Simulation summary

When the reaction PhPO3H2 → C6H6O3P* + H* (by O-H scission, opening one of the surface's Si-O bonds; PhPO3H2 = phenylphosphonic acid) on OH-terminated amorphous SiO2 (4.1 OH nm⁻²) (1.45 nm² cell) is calculated with r²SCAN+rVV10 (remark: one patch of a glass that a learned potential made; the slab has a lower form), the d_TS(H–O) of the bond formed in the reaction is 1.16 angstrom, the d_TS(O–Si) of the bond formed in the reaction is 1.77 angstrom, the O–H separation at the saddle point for the bond that breaks is 1.26 angstrom, the O–Si separation at the saddle point for the bond that breaks is 1.85 angstrom and the lower bound on the imaginary frequency along the reaction coordinate at the transition state is 228 1/cm.
When amorphous InGaZnO4 with one added water molecule (intact or forming two hydroxyl groups) (at a site beside a void where it rests at charge 0 as two hydroxyls, with O bonded to In at 2.15 Å, In at 2.25 Å, Ga at 2.27 Å, and O bonded to Zn at 2.05 Å, Zn at 2.12 Å, In at 2.38 Å, Fermi level at the conduction band minimum, against water vapour) is calculated with HSE06 (relaxed in HSE06) (remark: a learned potential made the glass; not checked against measurements, and a related check on crystals missed; without dispersion; one site in one model), the formation energy at charge 0 is -0.27 eV.
We ran ωB97M-V//r²SCAN+rVV10 on atomic F adsorbed on fluorinated monoclinic HfO2(-111), with 18.3 F per nm² (coverage 0.76 per nm²) (remark: not checked against measurements; the surface is metastable, as it has a lower form; a bond of the surface opens) and found that its E_slab+ads − E_slab − E_ads,free is -1.54 eV and its adsorption energy per half F2 molecule consumed, free F2 as reference is -0.72 eV.
When atomic H adsorbed on Ru(0001) precovered with 1.3 dmpd per nm² (1.59 nm² cell, dmpd: 2,4-dimethylpentadienyl) is calculated with r²SCAN+rVV10//rev-vdW-DF2 (remark: the same calculation in rev-vdW-DF2 missed its lab check on clean surfaces), the reaction energy of formation from gaseous H2 is -0.67 eV.